Computed values

[HSE06 (partly with r²SCAN force constants) + T-matrix and Boltzmann transport] rhombohedral ZnInGaO₄ (space group #160), Mn at the Ga position (MnGa), ordered model, q = 0, 4 unpaired e⁻, orientational average (remark: the same calculation in r2SCAN missed its lab check; leaves out scattering by the defect's spin or reorientation; the real, disordered material conducts heat much less well): lattice thermal conductivity at 300 K (1e17 defects/cm³) = 24.6 W/(m K), lattice thermal conductivity at 300 K (1e18 defects/cm³) = 24.6 W/(m K), lattice thermal conductivity at 300 K (1e19 defects/cm³) = 24.6 W/(m K), lattice thermal conductivity at 300 K (1e20 defects/cm³) = 24.0 W/(m K), lattice thermal conductivity at 300 K (1e21 defects/cm³) = 20.7 W/(m K)